Calculated properties

Co$_2$Sn$_2$TaV (space group Pm) / r2SCAN with spin–orbit coupling / hole-band spin splitting 0.00 meV / valence-band spin-splitting constant 0.05 eV Å / spin-orbit-induced spin splitting in the conduction band 0.00 meV
F$_5$HgRb (space group C2/m) / r2SCAN with spin–orbit coupling / hole-band spin splitting 0.00 meV / valence-band spin-splitting constant 0.00 eV Å / spin-orbit-induced spin splitting in the conduction band 0.00 meV / conduction-band spin-splitting coefficient α 0.00 eV Å
Ba6As2PN (space group P21/c) / r2SCAN with spin–orbit coupling / hole-band spin splitting 0.00 meV / valence-band spin-splitting constant 0.00 eV Å / spin-orbit-induced spin splitting in the conduction band 0.00 meV / conduction-band spin-splitting coefficient α 0.00 eV Å
MoN$_4$Sr$_2$Zn (space group Pmmn) / r2SCAN with spin–orbit coupling / hole-band spin splitting 0.00 meV / valence-band spin-splitting constant 0.00 eV Å / spin-orbit-induced spin splitting in the conduction band 0.00 meV / conduction-band spin-splitting coefficient α 0.00 eV Å